{"compound": "beta-Si3N4", "system": "yttrium atom occupying a silicon lattice site", "method": "r2SCAN meta-GGA", "distance from the Y atom to its nearest neighbour, N (charge -3) [Å]": 2.12, "displacement of the Y atom from the lattice site (charge -3) [Å]": 0.27}